Simulation summary

According to r2SCAN+rVV10, Ba1 Sc2 Se4 (Cmcm) has a magnetic moment per atom of 0.00 μ_B/atom.

According to DFT (PBE), Cu2 K1 Nb1 S4 (Ama2) has a magnetic moment per atom of 0.00 μ_B/atom.

At the r2SCAN meta-GGA level, B3 Os1 Ta3 (Cmcm) (no spin) shows a theoretical density of 15.45 g/cm^3, an E_coh of 7.93 eV per atom and a density of states at the Fermi level of 0.35 per eV per atom.

According to HSE06, of the electrons alone, at long wavelengths, Ba1 Hf2 O6 Ra1 (Fm3̄m) has an optical refractive index of 2.041 and a double refraction of 0.000.

According to r2SCAN meta-GGA, Ga9 Gd2 (P6̄2m) has an enthalpy of formation of -0.34 eV per atom.

At the HSEsol level, rock-salt CaS (Fm-3m) shows a magnetic moment per atom of 0.00 μ_B/atom.

At the r2SCAN+rVV10 level, Ba1 Br4 Cs2 (Cc) shows a theoretical density of 4.46 g/cm^3, a decomposition energy (negative if stable) of 16 meV/atom and an E_coh of 3.65 eV per atom. Experiment gives Ba1 Br4 Cs2 (phase not stated) a density of 4.4 g/cm³ (Eu-doped).

At the r2SCAN meta-GGA level, Si (Ia-3) shows a magnetic moment per atom of 0.00 μ_B/atom.

At the r2SCAN+U level, Co1 F5 Zn1 (C2/c) shows a theoretical density of 4.29 g/cm^3 and a decomposition energy (negative if stable) of 33 meV/atom.

At the r2SCAN meta-GGA level, YBeZrN3 (Cmcm) shows a volume of 11.7 Å³/atom.

According to rev-vdW-DF2, Hg1 O2 Tl2 (Pbam) has a theoretical density of 7.85 g/cm^3 and a decomposition energy (negative if stable) of 188 meV/atom.

At the r2SCAN meta-GGA level, Al2 Ir1 Si1 Th1 (I4mm) shows a theoretical density of 8.92 g/cm^3, a decomposition energy (negative if stable) of -13 meV/atom, an E_coh of 5.91 eV per atom and a density of states at the Fermi level of 0.29 per eV per atom.